Calculated properties

At the PBEsol (partly with r2SCAN force constants) + T-matrix and Boltzmann transport level, As in an interstitial position in 3C-carborundum (defects of charge +5 at 1 × 10²⁰ cm⁻³, no scattering by free electrons or holes) (remark: the same calculation in r2SCAN missed its lab check on dopants that give free carriers; the defect's scattering is probably a little low; may not be converged in the phonon mesh) shows a κ_L (300 K, boundary MFP 20 nm) of 21.9 W m⁻¹ K⁻¹, a κ_L (300 K, boundary MFP 100 nm) of 38.8 W m⁻¹ K⁻¹ and a κ_L (300 K, boundary MFP 1000 nm) of 62.7 W m⁻¹ K⁻¹.